At the DFT-r2SCAN level, orthorhombic Ga2CoGd [Cmmm, no. 65] shows an elastic constant (C11) of 179 GPa, an elastic constant (C12) of 53.1 GPa, an elastic constant (C13) of 54.0 GPa, an elastic constant (C22) of 190 GPa, an elastic constant (C23) of 78.1 GPa and an elastic constant (C33) of 120 GPa. At the r2SCAN+rVV10 shifted to the HSE06 gap level, orthorhombic MgK2S2 [Ibam, no. 72] shows an onset of direct absorption at 1 per μm of 4.36 eV, a theoretical onset above band gap of 0.37 eV, an onset of direct absorption at 10 per μm of 5.09 eV, a direct absorption at 589 nm of 0.00 per μm and an efficiency of an ideal solar cell 0.5 μm thick by direct absorption of 0.0 %. According to DFT-r2SCAN, monoclinic CaSr2Ba6 [P21/m, no. 11] (remark: metallic, and in good metals electrons carry most of the heat) has a bulk over shear modulus of 1.48, a longitudinal sound speed of 2.46 km/s, a transverse sound speed of 1.47 km/s, a mean sound speed of 1.63 km/s, a Debye temperature of 123 K and a minimum lattice thermal conductivity of 0.19 W/(m K). At the r2SCAN+rVV10 level, C11H19ClNNbOSi [P-1] shows an electron mass (along a) of 7.7 m_e.